According to HSE06 hybrid DFT, SrMgAlNbO6 (F-43m) has a ρ_calc of 4.844 g/cm³, a mean nearest-neighbor separation of 2.051 Å, a unit-cell edge length a of 7.660 Å, a Sr–neighbour distance averaged over the 12 closest atoms of 2.709 Å and a Mg–neighbour distance averaged over the 12 closest atoms of 2.709 Å.
According to HISS, MgSc2ZrO6 (R3) has a calculated VBM–CBM gap of 7.01 eV.
According to DFT (PBEsol), Rb3AuI2 (Immm) has a directionally averaged hole effective mass (harmonic mean) of 3.323 m0, a polycrystalline shear modulus in the Voigt-Reuss-Hill approximation of 5.17 GPa, a Young's modulus (Voigt–Reuss–Hill average) of 13.39 GPa, a Poisson's ratio (Hill) of 0.295 and a longitudinal wave velocity of the polycrystalline aggregate of 2.046 km s⁻¹.
At the r2SCAN meta-GGA level, K2HfRuO6 (Fm-3m) (in the unit cell of K2NbRuO6) shows a mean nearest-neighbor separation of 2.081 Å and an average Hf-site bond length (6 nearest neighbors) of 2.042 Å.
At the PBEsol+SOC level, Ba2RuZnO6 (Fm-3m) (remark: not the ground state) shows a DOS near EF (about ±0.2 eV) of 0.524 states/eV per atom, a maximum spin magnetic moment on a single atom of 1.180 Bohr magnetons and a maximum absolute site-resolved orbital moment m_orb of 0.058 Bohr magnetons.
At the DFT (PBEsol) level, NiSbAs (P21/c) (on the lattice of IrSbAs) shows a calculated VBM–CBM gap of 0.00 eV.
According to DFT (PBEsol), Ni3In2Sn (R32) has an isotropic aggregate VS of 2.024 km s⁻¹ and a ΘD (elastic) of 264.3 K.
According to DFT (PBEsol), RuPb2 (I4/mcm) (P = 6 GPa) has a calculated VBM–CBM gap of 0.00 eV.